| Crystal | Space group | Case | Functional | Result |
|---|---|---|---|---|
| MgNi2Sb | Fm-3m | - | HSE06 | calculated band gap 0.00 eV |
| Ni₄TiMg | F4̄3m | neutral Ni_Ti, 24-atom cell | r2SCAN | mean outward shift of the defect site's first shell of neighbours -0.017 Å; largest shift of a host atom 0.139 Å |
| PbRa₂TeO₆(110) slab | Fm3̄m | 9.2 Å film | r2SCAN | electron affinity 3.58 eV |
| Zn₉Ti₂La | C2/m | neutral V_Zn (6-fold site), 36-atom cell | r2SCAN | density of states within about 0.4 eV of the Fermi level 0.415 states/eV per atom; spin polarisation near the Fermi level -1.93 %; net spin moment of the cell 9.549 μB; largest spin moment on one atom 1.213 μB |